DFT results

r2SCAN gives W$_2$TiSiC$_4$ (space group P3m1) a calculated band gap of 0.00 eV. HSE06+D3(BJ) predicts that Ti$_3$Se$_5$Te (space group R3) has a calculated band gap of 0.00 eV.